Calculated properties

- Ni(tmeda) adsorbed on Ni/Si-terminated NiSi(111), tmeda: tetramethylethylenediamine: RPBE//rev-vdW-DF2 (remark: the same calculation in rev-vdW-DF2 missed its lab check) formation energy taking Ni(s), CH$_4$(g), NH$_3$(g) and H$_2$(g) as the reference states 6.15 eV